## tetragonal In8Mg2Ni in P4/mmm
r²SCAN results
width of the hyperbolic region: 0.00 eV
mean interband ε″ (800–2500 nm): 74

## tetragonal BaCl4Pt in I-4m2
r2SCAN+rVV10 results
distance between the nearest platinum and chlorine atoms: 2.31 angstrom
distance between the nearest barium and chlorine atoms: 3.13 angstrom

## monoclinic C6H6BrN5 in P21
r2SCAN+rVV10 shifted to the HSE06 gap results
threshold energy for direct absorption of 1 per micrometer: 3.40 eV
calculated offset of the absorption onset above the band gap: 0.14 eV
threshold energy for direct absorption of 10 per micrometer: 3.50 eV
direct contribution to the absorption coefficient at 589 nm: 0.00 per μm
ideal solar cell efficiency for a 0.5 μm thick absorber with direct absorption only: 1.7 %

## hexagonal LiO4RbRu in P63
r²SCAN results
total magnetic moment per atom: 0.0 μB per atom

## monoclinic Cu4GePd in C2/m
r²SCAN results
CIELAB lightness: 82
CIELAB a*: 3
b* value: 6
C*: 6

## orthorhombic CuGdSeSrTe2 in Cmcm
r2SCAN+rVV10 results
gadolinium 5d occupation number per atom: 2.0
gadolinium 4f occupation number per atom: 7.1
Gd 4f-band center vs. VBM (occupied states): -5.30 eV
copper 3d occupation number per atom: 9.8
Cu 3d-band center vs. VBM (occupied states): -2.09 eV
tellurium 5s occupation number per atom: 1.8

## monoclinic Cu4La3Zn2 in C2/m
r²SCAN results
interband part of Im ε(ω) at a photon energy of 0.5 eV: 73
interband part of Im ε(ω) at a photon energy of 0.75 eV: 64
interband part of Im ε(ω) at a photon energy of 1 eV: 51
interband part of Im ε(ω) at a photon energy of 1.25 eV: 39
interband part of Im ε(ω) at a photon energy of 1.5 eV: 22
interband part of Im ε(ω) at a photon energy of 2 eV: 7.3

## trigonal CsNpSSe in P-3m1
r2SCAN+rVV10 results
ΔHf: -1.9 eV/atom

## cubic Ir4Sc11 in Fm-3m
r²SCAN results
remark: metallic, and in good metals electrons carry most of the heat
B/G ratio: 2.94
longitudinal elastic wave velocity (vl): 4.69 km/s
shear sound velocity: 2.27 km/s
vm: 2.55 km/s
θD: 280 K
amorphous limit of the lattice thermal conductivity: 0.70 W/m-K

## tetragonal Ba2Mg4SbSn3 in P-4m2
r²SCAN results
remark: metallic, and in good metals electrons carry most of the heat
B/G ratio: 1.67
longitudinal elastic wave velocity (vl): 3.91 km/s
shear sound velocity: 2.26 km/s
vm: 2.51 km/s
θD: 242 K
amorphous limit of the lattice thermal conductivity: 0.49 W/m-K

## tetragonal As2Ru2Y in I4/mmm
r²SCAN results
ρ × λ (worst axis): 24.1 ×10⁻¹⁶ Ω m²

## tetragonal B2Cr2Mn in P4/mbm
r²SCAN results
max. atomic-sphere spin moment ms: 2.60 μB
E(best non-AM order) − E(best AM order): -39 meV per magnetic atom